DFT results

| Formula | Space group | Case | Functional | Remark | Result |
|---|---|---|---|---|---|
| Al2O3 on GaN(0001) | - | O atom (bonded to 3 Al at 1.81 to 1.85 Å; 2.6 Å from the defect's centre; 5.0 Å into the amorphous Al2O3 from the interface at the Ga face (0001) of GaN) at an O vacancy (charge +2; 3.6 Å into the amorphous Al2O3 from the interface at the Ga face (0001) of GaN) in a stack | PBEsol ΔSCF on HSE06 geometries | atoms' shifts narrowly missed their lab check; one small model of the interface; the glass has partly ordered; includes a wider rearrangement of the stack | core-level O 1s binding-energy shift (relative to the mean line inside the amorphous Al2O3 without the defect) 0.84 eV; initial-state part of the O 1s shift (relative to the mean line inside the amorphous Al2O3 without the defect) 1.00 eV; final-state (screening) part of the O 1s shift (relative to the mean line inside the amorphous Al2O3 without the defect) -0.16 eV |
| Ir(CH3C(O)CC(CH3)O)(acac)2 adsorbed on Ir(211) | - | acac: acetylacetonate | RPBE//rev-vdW-DF2 | the same calculation in rev-vdW-DF2 missed its lab check | formation energy (against Ir(s), CH4(g), H2O(g) and H2(g)) 20.12 eV |
| amorphous InGaZnO4 (cooled at 270 K/ps) | - | O atom (bonded to 1 In, 1 Ga and 2 Zn; 3.35 Å from the defect) at interstitial H (charge -1; as a hydroxyl; nearest metals Ga at 2.2 Å, In at 2.6 Å, In at 2.6 Å, Zn at 2.9 Å and In at 3.4 Å) | LAK on r2SCAN geometries | such values missed their lab check; a learned potential made the glass; it may ionize in a larger cell; metals trap two of the electrons, and in HSE06 such forms are almost never as stable as charge +1 | quadrupole coupling C_Q of ¹⁷O -2.20 MHz |
| wurtzite GaN | P63mc | As on N's site, net spin 1 μB at charge +1 and 0 μB at charge 0 | DD-r2SCAN | such values missed their lab check | relaxation energy (charge +1, from the geometry of charge 0) 0.41 eV; Huang Rhys factor (charge +1, from the geometry of charge 0) 9.2; effective phonon energy (charge +1, along the +1/0 configuration coordinate) 34 meV; relaxation energy (charge 0, from the geometry of charge +1) 0.50 eV; Huang Rhys factor (charge 0, from the geometry of charge +1) 10; effective phonon energy (charge 0, along the +1/0 configuration coordinate) 40 meV |
| atomic chlorine on the bare Mo(110) surface | - | 0.89 adsorbates per nm² | r2SCAN+rVV10 | this method missed its lab check | adsorption energy (negative if bound) -4.57 eV; adsorption energy (against half a free Cl2 molecule) -3.26 eV |
| In-Zn-O in the amorphous phase (In:Zn at. ratio 1:1) | - | In atom (neighbours O at 2.11, 2.12, 2.15, 2.19, 2.24 and 2.36 Å; nearest metal In at 3.12 Å; 2.94 Å from the defect) at interstitial H (charge +1; as a hydroxyl; nearest metals Zn at 2.5 Å, Zn at 2.5 Å, In at 2.8 Å, In at 2.9 Å and In at 3.1 Å) | DFT (r2SCAN) | not checked against measurements; a learned potential made the glass; without the cell's charged background, about 0.2 eV higher per unit of positive charge; with the core hole its sign may differ | initial-state In 1s binding-energy shift (relative to its element's mean in the defect-free film) -0.01 eV; initial-state In 1s binding-energy shift (relative to the same atom without the defect) 0.26 eV |
| CCHCC/Rh(211) adsorption system | - | - | RPBE//rev-vdW-DF2 | the same calculation in rev-vdW-DF2 missed its lab check | formation energy (against CH4(g) and H2(g)) 6.43 eV |
| CH$_3$CHCH$_2$(ads) → CH$_3$CCH$_2$(ads) + H(ads) on ε-TaN(10$\bar{1}$1) (N termination) | - | - | r2SCAN+rVV10//rev-vdW-DF2 | the same calculation in rev-vdW-DF2 missed its lab check | activation barrier from the adsorbed reactant 0.90 eV; energy of the transition state relative to the gas-phase reactant -1.49 eV |